DFT results

Calculations on a neutral Ge vacancy (next to 6 Br) in Ge3Br2I4 [P-3m1] (36-atom cell) with rev-vdW-DF2 yield a mean outward shift of the defect site's first shell of neighbours of 0.064 Å and a largest shift of a host atom of 0.169 Å.
With DFT-PBEsol, we obtain for a neutral Pd-on-Zn antisite defect in PdZnAl$_{4}$ [R$\bar{3}$m] (cell size N$_{atoms}$ = 24) a mean outward shift of the defect site's first shell of neighbours of -0.035 Å and a largest shift of a host atom of 0.036 Å.
Calculations on a neutral Ti vacancy in C49 TiSi$_{2}$ [Cmcm] (cell size N$_{atoms}$ = 30) with DFT-PBEsol yield a mean outward shift of the defect site's first shell of neighbours of -0.093 Å and a largest shift of a host atom of 0.173 Å.
With DFT-PBEsol, we obtain for a neutral S-on-Te antisite defect (site 2 of 3) in ordered Hg$_{0.5}$Zn$_{0.5}$S$_{0.25}$Te$_{0.75}$ [Pm] (cell size N$_{atoms}$ = 32) a mean outward shift of the defect site's first shell of neighbours of -0.213 Å and a largest shift of a host atom of 0.235 Å.